r²SCAN run on Tl3PO4 (thallium(I) phosphate) in P63, Pb atom occupying a Tl lattice site (Pb_Tl), 5.56% Pb finished: lattice parameter along the a axis = 8.501 Å, c-axis length = 5.070 Å, doped-site bond distance d_avg, averaged over the 3 nearest neighbours = 2.324 Å, change in average atomic volume = -0.407 %
HSE run on Cs2NaTiCl6 in Fm-3m finished: highest spin moment of any atom = 0.899 μB